Within HSE06, Al3Ga5Sb7As in Pm, No. 6 is found to have a theoretical band gap of 1.1 eV.

Within HSE06, ScTlF6 in R-3, No. 148 (+1.2% strain applied along the [0001] axis) is found to have a theoretical band gap of 6.1 eV.

Sc2CuAgS4 in I-42m, No. 121 was studied in HSE06, where its theoretical band gap equals 2.5 eV.

MgAg4Zn2Ga in P4/mmm (on the lattice of MgPd4Zn2Ga) was studied in HSE06, where its theoretical band gap equals 0.0 eV.

Within HSE06, BaAu2GeTe4 in I222 is found to have a theoretical band gap of 0.6 eV.

NbLa2AsO8 in I-4m2, No. 119 (biaxial ε∥ = +1%, (100) plane) was studied in GW (G0W0 from HSE06), where its theoretical band gap equals 7.0 eV.

ordered In0.875Al0.125Sb in R3m, No. 160 was studied in HSE06, where its theoretical band gap equals 0.5 eV.

TaZrMg2N4 in P2/m, No. 10 was studied in HSE06, where its theoretical band gap equals 0.0 eV.

ZnK2GeCl6 in R3, No. 146 (biaxially strained by +3% in the (10-10) plane, cell otherwise fixed) was studied in r2SCAN, where its theoretical band gap equals 4.2 eV.

ScIr2Al3 in P6/mmm (on the lattice of YIr2Al3) was studied in HSEsol, where its theoretical band gap equals 0.0 eV.

Within M06-SX, Y2MgSe4 in R-3m, No. 166 is found to have a theoretical band gap of 2.6 eV.

Within HISS+SOC, Ga2Cd3 in P-3m1, No. 164 (fixed Ag3Ga2 cell) is found to have a theoretical band gap of 0.0 eV.

Al3AgZr4 in Pmmm, No. 47 was studied in rev-vdW-DF2, where its theoretical band gap equals 0.0 eV.

ZnNa3F6 in C2/m, No. 12 was studied in HSE06, where its theoretical band gap equals 0.0 eV.

Experiment gives unstrained Bi (R-3m) a smallest direct gap of 0.01 eV (semimetal, gap at L point, approximate). Bi-I (biaxial ε∥ = +0.8%, (11-20) plane) was studied in HSE06, where its theoretical band gap equals 0.0 eV.

Within r2SCAN, ZnNiSc2Si2 in Pmm2, No. 25 is found to have a theoretical band gap of 0.0 eV.